crystal  symmetry  method  result
Sr2UPuO6  P2_1/c  r2SCAN+U  opposite-spin valence band edge below the VBM 2.54 eV; width of the fully spin-polarized energy window above the CBM 0.36 eV
Y8Sb3PTe4  R-3m  r2SCAN+rVV10  shear modulus 40.8 GPa; modulus of elasticity 102 GPa; Poisson ratio (ν) 0.25; D_calc 5.90 g/cm^3; bulk modulus (K) 68.1 GPa; Ranganathan–Ostoja-Starzewski anisotropy index 1.2